{"compound": "CsLi4Pb2Cl13", "space_group": "P1", "method": "r2SCAN+rVV10", "net magnetic moment [μB per atom]": 0.00}
{"compound": "calcium nitride hydride (Ca2NH)", "space_group": "Fd-3m", "method": "DFT-r2SCAN", "net magnetic moment [μB per atom]": 0.00}
{"compound": "ThGe2O6", "space_group": "P-31m", "method": "DFT-r2SCAN", "net magnetic moment [μB per atom]": 0.00}
{"compound": "niobium oxytrifluoride (NbOF3)", "space_group": "Imm2", "method": "HSE06+D3", "net magnetic moment [μB per atom]": 0.00}
{"compound": "sulvanite-type copper tantalum sulfide", "space_group": "P-43m", "method": "DFT-r2SCAN", "net magnetic moment [μB per atom]": 0.00}
{"compound": "U2RhC2", "space_group": "I4/mmm", "method": "DFT-r2SCAN", "net magnetic moment [μB per atom]": 0.54}
{"compound": "PaRh3Be", "space_group": "Pm-3m", "method": "DFT-r2SCAN", "net magnetic moment [μB per atom]": 0.00}
{"compound": "lithium scandate (LiScO2)", "space_group": "I41/amd", "method": "rev-vdW-DF2", "net magnetic moment [μB per atom]": 0.00}
{"compound": "Ag2Re3Se6", "space_group": "C2/c", "method": "DFT-r2SCAN", "net magnetic moment [μB per atom]": 0.00}
{"compound": "ZrNbSnSb", "space_group": "P21", "method": "DFT-r2SCAN", "net magnetic moment [μB per atom]": 0.00}
{"compound": "CsIrPtGe3", "space_group": "P3m1", "method": "r2SCAN+rVV10", "net magnetic moment [μB per atom]": 0.00}
{"compound": "LuFe2SiC", "space_group": "Cmcm", "method": "DFT-r2SCAN", "net magnetic moment [μB per atom]": 0.00}
{"compound": "PbTaSe2", "space_group": "P-6m2", "method": "DFT-PBE", "net magnetic moment [μB per atom]": 0.00}
{"compound": "Y2CuO2Br3", "space_group": "Pm", "method": "r2SCAN+rVV10", "net magnetic moment [μB per atom]": 0.00}
{"compound": "B4O5S", "space_group": "P1", "method": "r2SCAN+rVV10", "net magnetic moment [μB per atom]": 0.00}
{"compound": "Zr3RhIr2Sn3", "space_group": "P-6", "method": "DFT-r2SCAN", "net magnetic moment [μB per atom]": 0.00}
{"compound": "tetragonal Cu3SnS4", "method": "DFT-r2SCAN", "net magnetic moment [μB per atom]": 0.00}
{"compound": "PbCN2", "space_group": "Pnma", "method": "DFT-r2SCAN", "net magnetic moment [μB per atom]": 0.00}
{"compound": "HfCoGa5", "space_group": "P4/mmm", "method": "DFT-r2SCAN", "net magnetic moment [μB per atom]": 0.00}
{"compound": "UAu2Pb", "space_group": "P63/mmc", "method": "DFT-r2SCAN", "net magnetic moment [μB per atom]": 0.00}
{"compound": "Na3AuPo2", "space_group": "R-3c", "method": "r2SCAN+rVV10", "net magnetic moment [μB per atom]": 0.00}
{"compound": "Lu3HfCN3", "space_group": "R3m", "method": "DFT-r2SCAN", "net magnetic moment [μB per atom]": 0.00}
{"compound": "LiMgTa4O12", "space_group": "Pmmm", "method": "DFT-r2SCAN", "net magnetic moment [μB per atom]": 0.00}
{"compound": "GaZrSe", "space_group": "Pnma", "method": "r2SCAN+rVV10", "net magnetic moment [μB per atom]": 0.00}
{"compound": "ThNbRh", "space_group": "P4/nmm", "method": "r2SCAN+rVV10", "net magnetic moment [μB per atom]": 0.00}
{"compound": "NaAlTi2GeO8", "space_group": "Cm", "method": "DFT-r2SCAN", "net magnetic moment [μB per atom]": 0.00}
{"compound": "ZrGeSb", "space_group": "P4/nmm", "method": "r2SCAN+rVV10", "net magnetic moment [μB per atom]": 0.00}
{"compound": "Li2VO2", "space_group": "P-3m1", "method": "DFT-r2SCAN", "net magnetic moment [μB per atom]": 0.00}
{"compound": "GaAlO3", "space_group": "R3c", "method": "DFT-r2SCAN", "net magnetic moment [μB per atom]": 0.00}
{"compound": "PdAu2TiO6", "space_group": "C2/m", "method": "rev-vdW-DF2", "net magnetic moment [μB per atom]": 0.00}
{"compound": "NaPbI3", "space_group": "P3m1", "method": "r2SCAN+rVV10", "net magnetic moment [μB per atom]": 0.00}
{"compound": "Tl2Sr3Pb2F12", "space_group": "C2/m", "method": "DFT-r2SCAN", "net magnetic moment [μB per atom]": 0.00}